Relaxed structures from a DFT study of these cases, among others:
- the reaction O(surface) + 2 HCl(g) → 2 Cl(surface) + H2O(g) on initially bare RuO2(110), after replacing 0.9 O per nm² by 2 Cl each
- the reaction O(surface) + Cl2(g) → 2 Cl(surface) + 1/2 O2(g) on initially bare RuO2(110), after replacing 0.9 O per nm² by 2 Cl each
- the removal of one surface atom as RuCl(g) on initially bare RuO2(110), after replacing 0.9 O per nm² by 2 Cl each
- the removal of one surface atom as Ru(g) on bare RuO2(110)
- the reaction O(surface) + 2 HCl(g) → 2 Cl(surface) + H2O(g) on initially bare RuO2(110), after replacing 3.4 O per nm² by 2 Cl each
- the reaction O(surface) + Cl2(g) → 2 Cl(surface) + 1/2 O2(g) on initially bare RuO2(110), after replacing 3.4 O per nm² by 2 Cl each
- the removal of one surface atom as RuCl(g) on initially bare RuO2(110), after replacing 3.4 O per nm² by 2 Cl each
- the removal of one surface atom as RuCl4(g) on initially bare RuO2(110), after replacing 3.4 O per nm² by 2 Cl each

They can include metastable forms and reference structures, such as a clean host or a free molecule. Learned potentials proposed many of the starting structures, and made any amorphous part.

The starting surface (72 O and 36 Ru atoms, net moment 10.1 μB), relaxed in r2SCAN+rVV10 with the first 36 atoms held:
108
Lattice="11.253 0 0 -4.1649 10.4539 0 0 0 28" pbc="T T F"
O 0 0 2
O 8.683 1.742 2
O 6.114 3.484 2
O 3.544 5.227 2
O 0.975 6.969 2
O -1.594 8.711 2
O 2.367 0.725 3.229
Ru 4.341 0.871 3.229
Ru 9.967 0.871 3.229
O 6.316 1.017 3.229
O -0.202 2.467 3.229
Ru 1.772 2.613 3.229
Ru 7.398 2.613 3.229
O 3.746 2.759 3.229
O 8.481 4.21 3.229
Ru -0.797 4.356 3.229
Ru 4.829 4.356 3.229
O 1.177 4.501 3.229
O 5.911 5.952 3.229
Ru 2.26 6.098 3.229
Ru 7.886 6.098 3.229
O -1.392 6.244 3.229
O 3.342 7.694 3.229
Ru -0.31 7.84 3.229
Ru 5.316 7.84 3.229
O 7.29 7.986 3.229
O 0.773 9.436 3.229
Ru -2.879 9.582 3.229
Ru 2.747 9.582 3.229
O 4.721 9.728 3.229
O 0 0 4.457
O 8.683 1.742 4.457
O 6.114 3.484 4.457
O 3.544 5.227 4.457
O 0.975 6.969 4.457
O -1.594 8.711 4.457
O 4.342 0.871 5.102
O 1.772 2.613 5.102
O -0.797 4.355 5.102
O 7.886 6.098 5.102
O 5.316 7.84 5.102
O 2.747 9.583 5.102
Ru 5.627 0 6.327
Ru 3.057 1.742 6.327
Ru 0.487 3.484 6.327
Ru -2.082 5.227 6.327
Ru 6.601 6.969 6.327
Ru 4.032 8.711 6.327
Ru 0 0 6.417
O 1.974 0.145 6.38
O 6.709 1.597 6.38
Ru 8.683 1.742 6.417
O -0.595 1.888 6.38
O 4.139 3.339 6.38
Ru 6.114 3.485 6.417
O 8.088 3.63 6.38
O 1.57 5.081 6.38
Ru 3.544 5.227 6.417
O 5.519 5.372 6.38
O -0.999 6.823 6.38
Ru 0.975 6.969 6.417
O 2.949 7.115 6.38
O 7.684 8.566 6.38
Ru -1.595 8.711 6.417
O 0.379 8.857 6.38
O 5.114 10.308 6.38
O 4.342 0.871 7.567
O 1.772 2.613 7.567
O -0.797 4.356 7.567
O 7.886 6.098 7.567
O 5.316 7.84 7.567
O 2.747 9.582 7.566
O 0 0 8.343
O 8.683 1.742 8.342
O 6.113 3.485 8.343
O 3.544 5.227 8.342
O 0.975 6.969 8.343
O -1.595 8.711 8.343
Ru 4.342 0.871 9.419
Ru 1.772 2.613 9.42
Ru -0.797 4.356 9.42
Ru 7.886 6.098 9.419
Ru 5.316 7.84 9.42
Ru 2.747 9.582 9.419
O 2.381 0.744 9.611
O 6.303 0.998 9.611
O -0.189 2.486 9.611
O 3.733 2.74 9.611
O 8.494 4.229 9.611
O 1.164 4.482 9.611
O 5.924 5.971 9.611
O -1.406 6.224 9.611
O 3.355 7.714 9.611
O 7.278 7.967 9.611
O 0.785 9.456 9.611
O 4.708 9.709 9.611
Ru 9.968 0.871 9.662
Ru 7.399 2.613 9.662
Ru 4.829 4.356 9.662
Ru 2.26 6.098 9.662
Ru -0.31 7.84 9.662
Ru -2.88 9.582 9.662
O 0 0 10.775
O 8.683 1.743 10.777
O 6.114 3.484 10.776
O 3.544 5.227 10.777
O 0.975 6.969 10.776
O -1.595 8.711 10.776

The surface at one coverage (2 Cl, 71 O and 36 Ru atoms, net moment 9.2 μB), relaxed in r2SCAN+rVV10 with the first 36 atoms held:
109
Lattice="11.253 0 0 -4.1649 10.4539 0 0 0 28" pbc="T T F"
O 0 0 2
O 8.683 1.742 2
O 6.114 3.484 2
O 3.544 5.227 2
O 0.975 6.969 2
O -1.594 8.711 2
O 2.367 0.725 3.229
Ru 4.341 0.871 3.229
Ru 9.967 0.871 3.229
O 6.316 1.017 3.229
O -0.202 2.467 3.229
Ru 1.772 2.613 3.229
Ru 7.398 2.613 3.229
O 3.746 2.759 3.229
O 8.481 4.21 3.229
Ru -0.797 4.356 3.229
Ru 4.829 4.356 3.229
O 1.177 4.501 3.229
O 5.911 5.952 3.229
Ru 2.26 6.098 3.229
Ru 7.886 6.098 3.229
O -1.392 6.244 3.229
O 3.342 7.694 3.229
Ru -0.31 7.84 3.229
Ru 5.316 7.84 3.229
O 7.29 7.986 3.229
O 0.773 9.436 3.229
Ru -2.879 9.582 3.229
Ru 2.747 9.582 3.229
O 4.721 9.728 3.229
O 0 0 4.457
O 8.683 1.742 4.457
O 6.114 3.484 4.457
O 3.544 5.227 4.457
O 0.975 6.969 4.457
O -1.594 8.711 4.457
O 4.349 0.871 5.105
O 1.774 2.619 5.101
O -0.795 4.359 5.102
O 7.884 6.094 5.1
O 5.309 7.839 5.105
O 2.745 9.579 5.106
Ru 3.059 1.745 6.321
Ru 0.49 3.487 6.328
Ru -2.083 5.227 6.326
Ru 6.598 6.967 6.32
Ru 4.013 8.719 6.345
Ru 1.478 10.443 6.344
Ru 0 0 6.407
O 1.973 0.15 6.365
O 6.715 1.593 6.383
Ru 8.69 1.74 6.409
O -0.589 1.888 6.368
O 4.14 3.34 6.388
Ru 6.114 3.484 6.411
O 8.091 3.629 6.38
O 1.571 5.081 6.391
Ru 3.544 5.227 6.446
O 5.518 5.371 6.388
O -1.004 6.826 6.379
Ru 0.973 6.968 6.412
O 2.946 7.115 6.394
O 7.68 8.565 6.365
Ru -1.6 8.715 6.408
O 0.378 8.858 6.383
O 5.113 10.305 6.372
O 4.343 0.873 7.552
O 1.775 2.616 7.568
O -0.797 4.357 7.566
O 7.884 6.097 7.565
O 5.314 7.837 7.553
O 2.746 9.582 7.617
O 0.006 0 8.331
O 8.717 1.732 8.325
O 6.135 3.473 8.343
O 0.944 6.976 8.34
O -1.626 8.73 8.327
O 3.544 5.223 8.375
Ru 4.351 0.873 9.398
Ru 1.778 2.619 9.422
Ru -0.795 4.362 9.419
Ru 7.883 6.093 9.419
Ru 5.309 7.837 9.399
O 2.387 0.753 9.615
O 6.305 1.006 9.57
O -0.178 2.494 9.621
O 3.755 2.748 9.591
O 8.506 4.223 9.617
Ru 4.885 4.319 9.628
O 1.168 4.5 9.601
O 5.917 5.956 9.589
Ru 2.208 6.139 9.619
O -1.418 6.231 9.614
O 3.349 7.683 9.552
O 7.263 7.964 9.613
O 0.752 9.465 9.576
Ru 2.743 9.576 9.588
O 4.73 9.695 9.579
Ru 9.979 0.859 9.659
Ru 7.434 2.583 9.656
Ru -0.351 7.872 9.656
Ru -2.891 9.591 9.669
O 6.186 3.449 10.748
O 0.904 7.008 10.735
O 0.008 0.005 10.794
O 8.716 1.725 10.78
O -1.634 8.726 10.794
Cl 3.542 5.224 11.383
Cl 2.744 9.558 11.86

The surface at one coverage (8 Cl, 68 O and 36 Ru atoms, net moment 3.7 μB), relaxed in r2SCAN+rVV10 with the first 36 atoms held:
112
Lattice="11.253 0 0 -4.1649 10.4539 0 0 0 28" pbc="T T F"
O 0 0 2
O 8.683 1.742 2
O 6.114 3.484 2
O 3.544 5.227 2
O 0.975 6.969 2
O -1.594 8.711 2
O 2.367 0.725 3.229
Ru 4.341 0.871 3.229
Ru 9.967 0.871 3.229
O 6.316 1.017 3.229
O -0.202 2.467 3.229
Ru 1.772 2.613 3.229
Ru 7.398 2.613 3.229
O 3.746 2.759 3.229
O 8.481 4.21 3.229
Ru -0.797 4.356 3.229
Ru 4.829 4.356 3.229
O 1.177 4.501 3.229
O 5.911 5.952 3.229
Ru 2.26 6.098 3.229
Ru 7.886 6.098 3.229
O -1.392 6.244 3.229
O 3.342 7.694 3.229
Ru -0.31 7.84 3.229
Ru 5.316 7.84 3.229
O 7.29 7.986 3.229
O 0.773 9.436 3.229
Ru -2.879 9.582 3.229
Ru 2.747 9.582 3.229
O 4.721 9.728 3.229
O 0 0 4.457
O 8.683 1.742 4.457
O 6.114 3.484 4.457
O 3.544 5.227 4.457
O 0.975 6.969 4.457
O -1.594 8.711 4.457
O 4.335 0.876 5.109
O 1.779 2.608 5.109
O -0.794 4.36 5.103
O 7.879 6.102 5.109
O 5.323 7.836 5.109
O 2.744 9.578 5.103
Ru 5.608 0.008 6.33
Ru 0.506 3.476 6.33
Ru 9.156 5.241 6.33
Ru 4.046 8.697 6.33
Ru 11.25 0.002 6.391
O 1.975 0.146 6.386
O 6.708 1.592 6.364
Ru 3.057 1.742 6.361
Ru 8.683 1.742 6.401
O -0.594 1.892 6.364
O 4.139 3.338 6.386
Ru 6.117 3.482 6.391
O 8.092 3.633 6.364
O 1.571 5.081 6.381
Ru 3.541 5.229 6.416
O 5.519 5.373 6.386
O -1 6.824 6.381
Ru 0.975 6.969 6.418
Ru 6.601 6.969 6.361
O 2.95 7.114 6.381
O 7.683 8.565 6.386
Ru -1.592 8.709 6.416
O 0.378 8.857 6.381
O 5.11 10.306 6.364
O -0.791 4.365 7.529
O 2.74 9.573 7.529
O 4.34 0.86 7.607
O 1.774 2.624 7.607
O 7.896 6.103 7.607
O 5.306 7.835 7.607
O 11.231 0.015 8.314
O 8.684 1.742 8.313
O 6.136 3.469 8.314
O 3.534 5.234 8.343
O -1.585 8.704 8.343
O 0.975 6.969 8.365
Ru -0.795 4.359 9.368
Ru 2.745 9.58 9.368
O 2.371 0.719 9.532
O 6.351 0.992 9.507
O -0.237 2.492 9.507
O 3.743 2.765 9.532
O 8.517 4.186 9.507
O 5.904 5.953 9.532
O 7.298 7.985 9.532
O 4.686 9.752 9.507
Ru 4.351 0.878 9.566
Ru 9.967 0.872 9.603
Ru 1.763 2.606 9.566
Ru 7.4 2.613 9.603
Ru 4.884 4.318 9.592
O 1.157 4.515 9.561
Ru 2.278 6.085 9.606
Ru 7.883 6.086 9.566
O -1.372 6.23 9.561
O 3.322 7.708 9.561
Ru -0.329 7.853 9.606
Ru 5.319 7.852 9.566
O 0.793 9.423 9.561
Ru -2.935 9.62 9.592
O 11.228 0.017 10.672
O 6.14 3.467 10.672
Cl 8.684 1.742 11.399
Cl 3.61 5.182 11.352
Cl 0.975 6.969 11.39
Cl -1.661 8.756 11.352
Cl 4.532 0.969 11.819
Cl 1.582 2.516 11.819
Cl 7.866 5.885 11.819
Cl 5.336 8.053 11.819

The surface at one coverage (18 Cl, 63 O and 36 Ru atoms, net moment 6 μB), relaxed in r2SCAN+rVV10 with the first 36 atoms held:
117
Lattice="11.253 0 0 -4.1649 10.4539 0 0 0 28" pbc="T T F"
O 0 0 2
O 8.683 1.742 2
O 6.114 3.484 2
O 3.544 5.227 2
O 0.975 6.969 2
O -1.594 8.711 2
O 2.367 0.725 3.229
Ru 4.341 0.871 3.229
Ru 9.967 0.871 3.229
O 6.316 1.017 3.229
O -0.202 2.467 3.229
Ru 1.772 2.613 3.229
Ru 7.398 2.613 3.229
O 3.746 2.759 3.229
O 8.481 4.21 3.229
Ru -0.797 4.356 3.229
Ru 4.829 4.356 3.229
O 1.177 4.501 3.229
O 5.911 5.952 3.229
Ru 2.26 6.098 3.229
Ru 7.886 6.098 3.229
O -1.392 6.244 3.229
O 3.342 7.694 3.229
Ru -0.31 7.84 3.229
Ru 5.316 7.84 3.229
O 7.29 7.986 3.229
O 0.773 9.436 3.229
Ru -2.879 9.582 3.229
Ru 2.747 9.582 3.229
O 4.721 9.728 3.229
O 0 0 4.457
O 8.683 1.742 4.457
O 6.114 3.484 4.457
O 3.544 5.227 4.457
O 0.975 6.969 4.457
O -1.594 8.711 4.457
O 4.339 0.855 5.109
O 1.76 2.614 5.113
O -0.799 4.362 5.112
O 7.888 6.105 5.107
O 5.31 7.834 5.116
O 2.745 9.568 5.118
O 1.965 0.152 6.34
Ru 3.047 1.738 6.333
O 4.146 3.309 6.307
Ru 0.481 3.479 6.349
Ru 9.161 5.228 6.344
O 5.546 5.368 6.33
Ru 0.979 6.963 6.304
Ru 6.599 6.972 6.345
O 7.661 8.567 6.315
Ru 1.467 10.45 6.35
O 6.703 1.591 6.37
Ru 8.682 1.738 6.399
O -0.599 1.888 6.383
Ru 6.109 3.481 6.389
O 8.084 3.631 6.377
O 1.569 5.085 6.383
Ru 3.555 5.212 6.422
O -0.981 6.818 6.407
O 2.943 7.107 6.402
Ru -1.606 8.712 6.427
Ru 4.039 8.711 6.364
O 0.379 8.839 6.399
O 5.112 10.304 6.37
Ru 7.087 10.448 6.387
O 4.325 0.854 7.579
O 1.767 2.604 7.591
O -0.837 4.369 7.592
O 7.911 6.122 7.603
O 5.332 7.834 7.614
O 2.761 9.6 7.607
O 3.778 5.036 8.23
O -1.847 8.783 8.246
O 8.664 1.71 8.314
O 6.095 3.474 8.319
O 7.086 10.426 8.322
O 2.32 0.728 9.51
Ru 4.266 0.88 9.502
O 6.262 1.009 9.517
O -0.246 2.482 9.48
O 3.732 2.728 9.512
O 8.414 4.168 9.53
Ru -0.899 4.347 9.504
Cl 1.316 4.931 9.451
Ru 7.862 6.069 9.516
Cl 3.075 7.322 9.493
Cl 0.508 9.012 9.483
O 4.728 9.721 9.543
Ru 9.972 0.855 9.56
Ru 1.753 2.616 9.552
Ru 7.359 2.571 9.552
Ru 4.799 4.332 9.589
O 5.918 5.928 9.561
Ru 5.343 7.807 9.585
O 7.286 7.959 9.6
Ru -2.891 9.55 9.56
Ru 2.745 9.595 9.571
O -1.444 6.212 9.944
Cl 0.032 0.083 11.341
Cl 8.662 1.712 11.308
Cl 6.136 3.448 11.311
O 1.78 2.678 11.377
Cl 3.611 4.944 11.574
Cl -1.726 8.799 11.616
Cl 5.246 7.829 11.838
Cl 2.682 9.585 11.818
Cl 4.223 0.998 11.859
Cl -0.787 4.249 11.918
Cl 7.764 6.036 11.919
Ru -1.184 6.588 11.923
Cl 0.985 6.978 11.956
Ru 2.814 2.879 12.873
Cl 1.653 4.395 14.035
Cl 1.883 1.207 14.052
Cl 4.598 3.102 14.228
Cl -1.348 6.701 14.162
